Computed values

r2SCAN meta-GGA run on IrAgS2 in #164 finished: hole mass (harmonic mean over directions) = 0.416 m_e
HSE06 hybrid DFT run on MoNi2 in Fd-3m (remark: doubtful: it includes the strain energy of another functional's geometry) finished: energy of formation = 0.21 eV per atom
HSE06 hybrid DFT run on Cu2Ni in #12, keeping the PtCu2 lattice finished: density of states within about 0.2 eV of the Fermi level = 0.312 states/eV per atom
HSE06 hybrid DFT run on Zn2YGe in #123, +2.4% equibiaxial strain in (001) finished: density of states within about 0.2 eV of the Fermi level = 0.242 states/eV per atom, mean Fermi velocity = 10.51 10⁵ m/s, energy relative to the unstrained cell = 12.30 meV/atom, mean in-plane stress, positive in tension = 4.129 GPa
optPBE-vdW run on BiSbAs2 in #160, uniaxial [1-100] strain of +0.5% finished: calculated band gap = 0.00 eV
r2SCAN meta-GGA run on ScNa3Cl6 in #148 finished: mean electronic relative permittivity = 2.677, long-wavelength refractive index (mean over directions) = 1.636, birefringence (extraordinary less ordinary index) = 0.039
DFT (PBEsol) run on Hf3Zn in Pm-3m finished: energy of formation = -0.09 eV per atom
DFT (PBEsol) run on NaCrTiS4 in Cm, at 2.5 GPa finished: largest spin moment on one atom = 2.518 μB
optB88-vdW run on Sr2Pb4Te5S in C2/m, on the lattice of Sr2Sn4Te5S finished: calculated band gap = 1.24 eV
HISS run on GaAl3S4Te2 in #8 finished: calculated band gap = 1.17 eV
HSE06 hybrid DFT run on ScZn2 in P6/mmm finished: density of states within about 0.4 eV of the Fermi level = 0.494 states/eV per atom
DFT-LDA run on Pb5SSe2Te2 in #160 finished: volume = 28.4 Å³ per atom